First-principles data

rhombohedral AlSnS$_2$ (11$\bar{2}$0) surface (R$\bar{3}$m), d$_{slab}$ = 6.9 Å by SCAN+rVV10 => theoretical band gap E$_g$ 0.0 eV